DFT results

Al1 La2 Te1 (Cmcm, no. 63) | BEEF-vdW | formation energy from the elements: -1.0 eV per atom
Mg2 Pb3 S3 Se2 (R$\bar{3}$m, no. 166), +1% biaxial strain in the (10-10) plane | MACE-MPA-0 (machine-learned potential) | E$_{strain}$: 1.299 meV per atom | mean in-plane stress σ$_∥$ (positive = tensile): 0.842 GPa
Al2 Lu1 Mg1 Pt2 (P$\bar{3}$m1, no. 164), on the lattice of MgLaPt2Al2 | r2SCAN | density of states N(E) averaged over approximately E$_F$ ± 0.2 eV: 0.477 states/eV per atom | direction-averaged ω$_p$: 5.466 eV | in-plane Drude plasma frequency: 6.080 eV | intraband plasma frequency ω$_p$ (E ∥ c): 3.963 eV | directionally averaged resistivity–mean free path product: 11.98 10⁻¹⁶ Ω m² | basal-plane resistivity scaling figure of merit (ρ$_{0λ}$): 10.63 10⁻¹⁶ Ω m²
Ag1 Hf2 Nb1 (P4/mmm, no. 123) | PET-MAD-S 1.6 (machine-learned potential) | mean atomic volume: 20 Å³/atom
Fe2 Pt1 (Fm$\bar{3}$m, no. 225) | PBEsol | formation energy from the elements: 0.5 eV per atom
ordered Hf$_{0.75}$Zr$_{0.25}$O$_2$ (P$\bar{4}$m2, no. 115), -2.25% biaxial strain in the (100) plane | PBEsol | lattice constant c: 10.11 Å | D$_{calc}$: 9.766 g/cm³ | average nearest-neighbour interatomic distance: 2.065 Å | d$_{min}$(Hf–first shell): 2.050 Å | longest center-to-vertex distance in the Hf coordination polyhedron: 2.089 Å | strain component in the direction normal to (100): 1.857 %
Al1 Nb1 Zn2 (P4/mmm, no. 123) | SevenNet-l3i5 (machine-learned potential) | G$_{VRH}$: 45.19 GPa | Hill Young's modulus E$_H$: 121.2 GPa | second-order elastic constant C$_{11}$: 175.5 GPa | second-order elastic constant C$_{12}$: 95.06 GPa | second-order elastic constant C$_{13}$: 109.8 GPa | second-order elastic constant C$_{33}$: 165.0 GPa
Co1 Si1 Ta1 (Cmcm, no. 63) | mBEEF (remark: doubtful: it includes the strain energy of another functional's geometry) | formation energy from the elements: -0.6 eV per atom